Computed values

With DFT-r2SCAN, we obtain for V4ZnGaC2 in P-6m2 an ε2 at 3 eV excluding the intraband (Drude) term of 14 and an ε2 at 5 eV excluding the intraband (Drude) term of 10.
With DFT-r2SCAN, we obtain for La4MgAg in P4/mmm a density of states at the Fermi level of 0.92 per eV per atom.